Simulation summary

reaction Ru(CH2CHCH2)2(cod)* → Ru(CH2CHCH2)(CH2CCH2)(cod)* + H* on Ru(0001) precovered with 7.5 NH per nm², 1.59 nm² cell, cod: 1,5-cyclooctadiene
functional: harmonic transition-state theory on r2SCAN+rVV10//rev-vdW-DF2
remark: the same calculation in rev-vdW-DF2 missed its lab check on clean surfaces' barriers; the layer has a lower arrangement that the search missed; any barrier to entering the layer is left out; may be too fast, as any rise to the separated fragments isn't counted
log10 of the reaction probability per collision from the gas (300 °C, if the layer doesn't block it): 0.0

H2O2* → 2 OH* on CH2CHCH2-precovered Rh(111) (3.0 CH2CHCH2/nm²), 1.01 nm² cell
functional: harmonic transition-state theory on RPBE//rev-vdW-DF2
remark: any barrier to entering the layer is left out
log10 of the reaction probability per collision from the gas (300 °C, if the layer doesn't block it): -5.3

CH3CH(CH3)OH* → CH3CH(CH3)O* + H* reaction on toluene-precovered (1.1 toluene/nm²) Mo(110), 1.75 nm² cell
functional: harmonic transition-state theory on RPBE//rev-vdW-DF2
remark: any barrier to entering the layer is left out; may be too fast, as any rise to the separated fragments isn't counted
log10 of the reaction probability per collision from the gas (300 °C, if the layer doesn't block it): -6.0

elementary step AlH2(acac)* → AlH2* + acac* over the Ir(111) slab, acac: acetylacetonate
functional: harmonic transition-state theory on rev-vdW-DF2
remark: this method missed its lab check on barriers; the barrier may be far too high, as the path may not begin at the reactant's lowest pose
log10 of the reaction probability per collision from the gas (300 °C): 0.0